Calculations on C16H14CuI2N2O5 [P-1, #2] with r²SCAN+rVV10 yield a mean Bader basin volume (N) of 12.7 Å³, a mean Bader basin volume (H) of 5.5 Å³, a mean Bader basin volume (Cu) of 10.4 Å³, a mean Bader basin volume (C) of 9.3 Å³, a mean Bader basin volume (O) of 16.7 Å³ and a mean Bader basin volume (I) of 46.1 Å³. With DFT-r2SCAN, we obtain for La2Cu4Ge3Si [P-4m2] a mean Bader basin volume (La) of 21.2 Å³, a mean Bader basin volume (Cu) of 14.8 Å³, a mean Bader basin volume (Ge) of 19.6 Å³ and a mean Bader basin volume (Si) of 18.0 Å³. Calculations on NaTl2BiF6 [P21/c, #14] with DFT-r2SCAN yield a mean Bader basin volume (Na) of 7.9 Å³, a mean Bader basin volume (Tl) of 29.0 Å³, a mean Bader basin volume (Bi) of 16.8 Å³ and a mean Bader basin volume (F) of 16.0 Å³. Calculations on BaInNpO6 [P-31c, #163] with DFT-r2SCAN yield a mean Bader basin volume (Ba) of 26.3 Å³, a mean Bader basin volume (In) of 12.0 Å³, a mean Bader basin volume (Np) of 13.3 Å³ and a mean Bader basin volume (O) of 17.0 Å³. With r²SCAN+rVV10, we obtain for KNb2PS10 [Pca21, #29] a mean Bader basin volume (K) of 23.5 Å³, a mean Bader basin volume (Nb) of 12.1 Å³, a mean Bader basin volume (P) of 9.7 Å³ and a mean Bader basin volume (S) of 26.7 Å³. With DFT-r2SCAN, we obtain for La4Ni6Al23 [C2/m, #12] a mean Bader basin volume (La) of 21.8 Å³, a mean Bader basin volume (Ni) of 27.4 Å³ and a mean Bader basin volume (Al) of 13.7 Å³. With DFT-r2SCAN, we obtain for NaCa5O6 [C2/m, #12] a mean Bader basin volume (Na) of 8.1 Å³, a mean Bader basin volume (Ca) of 11.6 Å³ and a mean Bader basin volume (O) of 16.5 Å³. With r²SCAN+rVV10, we obtain for Sn4SiAs6 [Cc, #9] a mean Bader basin volume (Sn) of 25.1 Å³, a mean Bader basin volume (Si) of 12.1 Å³ and a mean Bader basin volume (As) of 29.7 Å³.